DFT results

| Crystal | Space group | measured | Theory | Computed smallest direct gap [eV] |
|---|---|---|---|---|
| Bi2S3 | P21/m | Bi2S3 (Pnma): smallest direct gap 1.7 eV (electrodeposited film) | PBEsol | 1.121 |